Calculated properties

YAg [Pm3̄m, no. 221], (211) surface; r2SCAN; electron work function 3.17 eV